| Compound | Case | Functional | Remark | Result |
|---|---|---|---|---|
| C-type yttrium sesquioxide | Hf on the Y site (HfY), 6-coordinate Y site, mean Y–O bond length 2.28 Å, spin-only moments 1 μB (charge 0) and 0 μB (charge -1), charge 0 in a higher-lying local minimum | DD-r2SCAN | - | transition level ε(0/-) measured from the VBM 6.17 eV; transition level ε(0/-) measured down from the CBM 0.65 eV |
| 4H-carborundum | Fe on the Si site (FeSi), Si(h) site, total magnetization 3 μ_B (q = +1) and 4 μ_B (q = 0) | DFT-r2SCAN | the spin is unsure; this method missed its lab check | transition level ε(+/0) measured from the VBM 0.41 eV; transition level ε(+/0) measured down from the CBM 2.20 eV |